Calculated properties

| Crystal | Symmetry | System | Theory | Remark | γ_surf [J m-2] |
|---|---|---|---|---|---|
| As₃Ga₅S₃(010) slab | Pmm2, no. 25 | - | r²SCAN+rVV10 | - | 0.84 |
| Mo3Sb7 | Im-3m | (411) surface | r2SCAN | - | 0.95 |
| AgCaO₄P(112) slab | Cmcm, no. 63 | - | r2SCAN | perhaps lowered by a distortion | 0.66 |
| Na₂NbO₁₂PSi₂Ti(010) slab | Cc, no. 9 | - | r2SCAN | - | 1.32 |
| trigonal Bi₂Mg₃(0001) slab | - | - | r²SCAN+rVV10 | - | 0.45 |
| CGaHf₃(130) slab | Cmcm, no. 63 | - | r2SCAN | - | 2.03 |
| RbSnTe3 | P-1 | (010) surface | r²SCAN+rVV10 | - | 0.17 |
| Gd2Ti2O7 | Fd-3m | (331) surface | r2SCAN | - | 1.17 |
| ordered In₀.₅Ga₀.₅Bi(001) slab | I4̄2d, no. 122 | - | PBEsol | - | 0.44 |
| ordered CuIn₀.₅Al₀.₅Se₁.₅S₀.₅(010) slab | P1, no. 1 | - | r2SCAN | - | 0.45 |
| Mg2VRh5B2 | P4/mbm | (100) surface | PBEsol | - | 2.27 |
| AsCu₃SSe₃(221) slab | Cm, no. 8 | - | r2SCAN | - | 0.29 |